[r²SCAN ΔSCF on r²SCAN+rVV10 geometries] clean W(110) surface, surface W atom (bonded to 10 W, and to O and Cl of the adsorbate; 0.1 Å above the adsorbate-free surface's top heavy atom) beside the adsorbed product of the step MoO2Cl* → MoO2* + Cl* (earlier: MoO2Cl2 dissociates at its bond to Cl), at a coverage of 0.88/nm² (remark: its lab check passed, but had no case like this; the product may have lower forms): BE(W 4f7/2) relative to the Fermi edge with single-line experimental calibration = 31.65 eV, XPS chemical shift of W 4f7/2 from the substrate component = 0.26 eV, initial-state contribution to the substrate-referenced tungsten 4f7/2 binding-energy shift = 0.40 eV, final-state contribution to the W 4f7/2 core-level shift relative to the substrate peak = -0.14 eV